According to r2SCAN ΔSCF on r2SCAN+rVV10 geometries, a C atom (bonded to 3 H and C; one of 3 alike) of intact adsorbed tBuNHNH2 on clean Cu(111) surface (adsorbate coverage of 1.14 per nm²) (remark: not checked against measurements) has an initial-state part of the C 1s shift (relative to C bonded to 3 H and C in gaseous tBuNHNH2, a mean over 3 such atoms, after adding the adsorbate-free surface's work function) of 1.96 eV.
At the RPBE on r2SCAN geometries level, Ti diffusing by the vacancy mechanism in vanadium aluminum carbide (P6₃/mmc) (substitutional on the Al site, paired with V_Al) (remark: not checked against measurements) shows a solute–vacancy binding energy (positive = attractive) of -0.02 eV.
According to HSE06 at r2SCAN's lattice, a substitutional S impurity at the O site complexed with a substitutional Ag impurity at the Zn site in B4 zinc oxide (charge 0, nearly C3v symmetry, local vibrational mode: the highest of 3, mainly a stretch of Ag-S, in a phonon gap) (remark: its lab check passed, but had no case like this) has a ν_harm of 361 cm-1.
At the PBE0-D3(BJ) on r2SCAN+rVV10 geometries level, the reaction In-O + H2S → In-SH + H-O of one molecule with one In-O bond in amorphous In2O3 (at one 2.15 Å bond picked as typical, with the attacked In bonded to 6 O, and the leaving O to 3 In at angles of 90° and 119° to the bond) (remark: a learned potential made the glass) shows a calculated band gap at Γ of the host cell before the molecule is added of 2.79 eV.
At the vdW-DF2 level, XeF2 adsorbed on bare Pd(111) (coverage 0.95 per nm², intact) (remark: the same calculation in r2SCAN+rVV10 missed its lab check; at best metastable, as a reacted form is lower in r2SCAN+rVV10) shows an energy of adsorption, negative when adsorption is favorable of -0.60 eV.
According to ωB97M-V//ωB97X-D3(BJ), gaseous Cr(CO)4(OH2) (name: aquatetracarbonylchromium) (remark: not checked against measurements; the double hybrid and the other functionals disagree) has an IP_vert of 7.23 eV and a vertical first electron affinity of 0.56 eV.
According to r2SCAN+rVV10, the reaction Ge-Se + H2S → Ge-SH + H-Se of one molecule with one Ge-Se bond in amorphous phase of GeSe₂ (reaction product at one 2.44 Å bond chosen for a low-energy saddle point, where the attacked Ge had 2 Se neighbours and the leaving Se had 2 Ge, its other bond lying at 94° to this one) (remark: a learned potential made the glass; the attacked bond doesn't fully break) has an interatomic distance from the attacked Ge center to the leaving-group Se of 2.65 Å, an interatomic distance from the attacked Ge center to the S of the reacting molecule of 2.29 Å, a distance d(S–H) between the molecule's S and the H being transferred of 2.91 Å and a separation between the departing selenium and the hydrogen being transferred of 1.48 Å.
At the RPBE on rescaled r2SCAN geometries level, a free-standing 1.13 nm thick (110) film of ZrN (Fm-3m) (7 atomic layers) shows a g(E_F), electronic density of states per atom at the Fermi level of 0.451 states/(eV atom).
According to DFT-r2SCAN, an O atom (bonded to 4 In; 3.07 Å from the defect) at an O vacancy holding one H (charge -1; as H on metal; the missing O was bonded to 4 In; nearest metals In at 1.7 Å, In at 2.4 Å, In at 2.4 Å, In at 2.8 Å and Zn at 3.4 Å) in amorphous ternary oxide containing indium and zinc in a mole ratio of 5 to 1 (remark: such values missed their lab check; a learned potential made the glass; metals trap two of the electrons, and in HSE06 such forms are almost never as stable as charge +1) has a ¹⁷O quadrupolar coupling constant C_Q of 2.95 MHz and an EFG asymmetry parameter η of 0.42.
According to r2SCAN+rVV10, Mg_1 on Al(111) has a shortest adatom–Al bond length at the global-minimum site of 2.85 Å, a h_ad at the global-minimum site (zero at the clean surface's outermost atom) of 2.28 Å, an adatom local spin magnetic moment, magnitude, by Hirshfeld analysis at the energetically most favorable site of 0.00 Bohr magnetons and a hcp−fcc hollow-site energy difference of -0.021 eV.
At the r2SCAN with a full core hole level, an O atom (neighbours Zn at 2.02 Å (which has 4 O), In at 2.14 Å (6 O), In at 2.18 Å (6 O)) in amorphous ternary oxide containing indium and zinc in a mole ratio of 1 to 2 (melt-quench model no. 5, without defects, 1 eV smearing, energy calibration from the experimental ZnO peak position) (remark: such values missed their lab check; a learned potential made the glass) shows a X-ray absorption onset E_onset at the O K edge (0.25 Mb criterion) of 531.05 eV, a center of mass of the O K-edge XAS spectrum between 528 and 548 eV of 538.22 eV, a position of the 1st of 4 absorption peaks at the O K edge of 532.9 eV, an O K-edge NEXAFS peak energy (2nd peak out of 4) of 538.5 eV, an energy of the 3rd of 4 absorption maxima at the oxygen K edge of 541.8 eV and an O K-edge NEXAFS peak position (4th of 4) of 546.8 eV.
According to r2SCAN+rVV10, the band of the symmetric C-H stretch of CH2 bonded to two C (mixed with the C-H stretch of CH2 bonded to two C; the lower in wavenumber of 2 such; one mode per cell) at the reacting site after the step O-H* + Ir(EtCp)(cod) → O-Ir(cod)* + EtCpH (cod = 1,5-cyclooctadiene) on SiO₂(101) (α-cristobalite, 4.9 single silanols/nm²) (lateral cell size 1.6 nm²) (remark: not checked against measurements; the product may have lower forms) has an infrared intensity I_⊥ (per cell, field perpendicular to the surface plane) of 24 km/mol.
At the rev-vdW-DF2 level, the reaction Ni(PF3)4(g) + SiH3N(CH3)2(g) → NiSi(s) + 4 PF3(g) + CH3NCH2(g) + 2 H2(g) (remark: this method missed its lab check, putting depositions too far uphill) shows a ΔG_rxn (200 °C, each gas at 1 bar) of -1.74 eV, a ΔG_rxn (300 °C, each gas at 1 bar) of -2.46 eV and a ΔG_rxn (400 °C, each gas at 1 bar) of -3.17 eV.
At the transition-state theory on rev-vdW-DF2//r2SCAN+rVV10 level, the reaction SiCl3* → SiCl2* + Cl* (decomposition of an adsorbed fragment; the group's Cl moves to a surface Ge atom that is two bonds from its site, and its Si atom bonds to a surface Ge atom that is two bonds from its site) at the two atoms of one dimer (Ge-SiCl3 and Ge-Cl) on Ge(001) 2×1 surface without co-adsorbates (2.56 nm² slab cell) (remark: r2SCAN+rVV10 missed its lab check on barriers; a state with two lone dangling bonds may have a lower, spin-polarized form; the saddle may be that of another motion) shows a log10 k (k in s⁻¹) at 300 °C of 3.9, a log10 k (k in s⁻¹) at 400 °C of 5.3 and a log10 k (k in s⁻¹) at 500 °C of 6.3.
According to DFT-r2SCAN, an O atom (bonded to 2 In and 2 Ga; 3.07 Å from the defect) at interstitial H (charge +1; as a hydroxyl; nearest metals Ga at 2.5 Å, Ga at 2.5 Å, In at 2.8 Å, In at 2.8 Å and Ga at 3.2 Å) in InGaZnO₄ (amorphous) (remark: not checked against measurements; a learned potential made the glass; includes a lasting rearrangement of the glass; without the cell's charged background, about 0.2 eV higher per unit of positive charge; with the core hole its sign may differ) has an initial-state ΔBE(O 1s) vs. the O mean in the defect-free film of 0.63 eV and an O 1s binding energy shift in the initial-state approximation, relative to the same atom without the defect of 0.03 eV.
At the DFT-r2SCAN level, an O atom (bonded to 3 Ga and 1 Zn; 3.96 Å from the defect) at interstitial H (charge -1; as a hydroxyl; nearest metals Zn at 2.3 Å, Ga at 2.3 Å, Ga at 2.4 Å, Ga at 2.7 Å and Ga at 3.0 Å) in amorphous ternary oxide containing gallium and zinc in a mole ratio of 5 to 1 (remark: not checked against measurements; a learned potential made the glass; metals trap two of the electrons; includes a lasting rearrangement of the glass; without the cell's charged background, about 0.2 eV higher per unit of positive charge; with the core hole its sign may differ) shows an initial-state ΔBE(O 1s) vs. the O mean in the defect-free film of 0.53 eV and an O 1s binding energy shift in the initial-state approximation, relative to the same atom without the defect of 0.69 eV.